First-principles data

formula  symmetry  case  functional  remark  total magnetic moment per atom [μB/atom]  measured
cubic Co₃O₄  -  -  PBE  -  0.00  -
SrCaRu2O6  P4/mmm  at 4 GPa  PBEsol  doubtful  0.33  -
H12CuSiN2O6  P-1  -  rev-vdW-DF2  -  0.05  -
MgNi₂O₃  Immm  -  r2SCAN  -  0.00  -
MgGdGa  P-62m  -  PBEsol+U  -  2.36  -
MoCo₂Ni  Pmm2  on the lattice of MnCo2Ni  RPBE  -  0.48  -
NbMoO5  Amm2  at 8 GPa  LAK  -  0.14  -
MoReTe₄  P6̄m2  -  PBE  -  0.07  -
Mo4Mn9As  P63/mmc  -  PBE  -  1.66  -
Sr2CoWO6  I4/m  -  rSCAN  -  0.30  -
Ti2CrCN2  P-3m1  -0.75% biaxial strain in the (11-20) plane  PBEsol  -  0.36  -
NdFeO₃  Pm3̄m  -  LAK  not the ground state  1.51  -
CoNiIn₂  P4/mmm  -  PBEsol  -  0.18  -
FeCoNi₂  F4̄3m  at 3 GPa  PBE  -  1.39  -
B2 CoFe  -  -  LDA  -  2.14  saturation moment per atom = 2.4 μB (nearly complete atomic order)
WV₃Se₂Te₆  P3m1  -  revPBE  -  0.24  -